DFT results

- amorphous InGaZnO4 cooled from the melt at 270 K/ps, Zn atom (neighbours O at 1.92, 1.97, 1.97 and 1.97 Å; nearest metal Zn at 2.98 Å), defect-free, melt-quenched sample 2: LAK ΔSCF on r²SCAN geometries (remark: not checked against measurements; a learned potential made the glass) core-level Zn 2p binding-energy shift (relative to its element's mean in the defect-free film) -0.50 eV